First-principles data

Calculations on the reaction Ru(EtCp)2 → C14H17Ru* + H* (by C-H scission; Ru(EtCp)2 = bis(ethylcyclopentadienyl)ruthenium) at a full inhibitor layer of aniline (bound by aniline → C6H6N* + ½ H2; 3.9 per nm²) on clean copper (100) surface (10 Pa gas pressure, 1.01 nm² cell) with transition-state theory on rev-vdW-DF2//r2SCAN+rVV10 (remark: not checked against measurements; with estimated vibrations) yield a log10 of the rate constant of the reverse reaction in s⁻¹ at 250 °C of 9.5 and a log10 of the probability of reaction per gas-surface collision at 250 °C of -24.7.

Calculations on the reaction [C4H6O2]H* + RuO4 → [C4H6O2]ORuO2(OH)* at a full inhibitor layer of butanoic acid (bound by nPrCOOH → C4H7O2* + ½ H2; 5.6 per nm²) on clean (100) surface of TiN (10 Pa gas pressure, 1.78 nm² cell) with transition-state theory on r2SCAN+rVV10 (remark: not checked against measurements; an unconfirmed saddle; each molecule is taken to wait as the bound ion; with estimated vibrations) yield a log10 of the rate constant of the reverse reaction in s⁻¹ at 250 °C of -1.2.

With transition-state theory on r2SCAN+rVV10, we obtain for the reaction CCTBA → Co2(CO)5(C6H10)* + CO (CCTBA = dicobalt hexacarbonyl tert-butylacetylene) at a full inhibitor layer of (dimethylamino)trimethylsilane (bound by SiMe3(NMe2) + H* → SiC3H9* + C2H7N; 2.8 per nm²) on a-SiO2 with an OH site density of 4.1 sites/nm² (10 Pa gas pressure, 1.45 nm² cell) (remark: not checked against measurements; from a constrained structure, not a true saddle; one patch of a glass that a learned potential made; the final products' energy is unknown; the slab has a lower form; with estimated vibrations) a log₁₀ of the net reaction rate per surface site (s⁻¹) at 150 °C, side reactions ignored of -45.8, a log₁₀ of the net reaction rate per surface site (s⁻¹) at 250 °C, side reactions ignored of -37.2 and a log₁₀ of the net reaction rate per surface site (s⁻¹) at 350 °C, side reactions ignored of -31.3.

Calculations on the reaction Ru(tmm)(CO)3 → C7H5O3Ru* + H* (by C-H scission; Ru(tmm)(CO)3 = tricarbonyl(trimethylenemethane)ruthenium) at a full inhibitor layer of imidazole (bound by imidazole → C3H3N2* + ½ H2; 4.4 per nm²) on clean ruthenium (0001) surface (1.57 nm² surface unit cell) with rev-vdW-DF2//r2SCAN+rVV10 (remark: not checked against measurements; the inhibitors move aside, over an unknown barrier; the top may be a constrained point on the way into the layer) yield an ETS − E(separated reactants) of 0.67 eV and an ETS(inhibited) − ETS(uninhibited), each at its best site of 3.71 eV.

With transition-state theory on rev-vdW-DF2//r2SCAN+rVV10, we obtain for MoCl5 adsorbed on a full inhibitor layer of FC6H4NH2 (bound by FC6H4NH2 → C6H5NF* + ½ H2; 2.7 per nm²) on clean tungsten (110) surface (10 Pa gas pressure, 1.48 nm² cell) (remark: not checked against measurements; each molecule is taken to wait as the bound ion; it binds more strongly between the inhibitors; the adsorbed precursor is ionized, so this holds only at about one per cell; with estimated vibrations) a log10(θ) at adsorption-desorption equilibrium for the intact molecule, 400 °C, reactions ignored of -3.3.

Calculations on GaCl3 adsorbed on a full inhibitor layer of aniline (bound by aniline + OH* → C6H6N* + H2O; 4.2 per nm²) on a-HfO2 with an OH site density of 6.7 sites/nm² (10 Pa gas pressure, 1.19 nm² cell) with transition-state theory on r2SCAN+rVV10 (remark: not checked against measurements; one patch of a glass that a learned potential made; with estimated vibrations) yield a log10(θ) at adsorption-desorption equilibrium for the intact molecule, 250 °C, reactions ignored of -3.5.